{"compound": "amorphous In-Ga-Zn oxide (In:Ga:Zn = 4:2:3)", "system": "O atom (bonded to 1 In and 2 Ga; 3.29 Å from the defect) at an O vacancy holding one H (charge +1; as H on metal; the missing O was bonded to 2 In and 1 Zn; nearest metals In at 2.0 Å, Zn at 2.1 Å, In at 2.1 Å, Ga at 3.5 Å and In at 3.5 Å)", "method": "HSE06 on r2SCAN geometries", "remark": "such values missed their lab check; a learned potential made the glass", "¹⁷O quadrupolar coupling constant C_Q [MHz]": 3.99}
{"compound": "the reaction CNH* → NH* + C* on Mo(321)", "method": "optB88-vdW//rev-vdW-DF2", "remark": "the same calculation in rev-vdW-DF2 missed its lab check", "barrier height from the adsorbed reactant to the transition state [eV]": 0.80}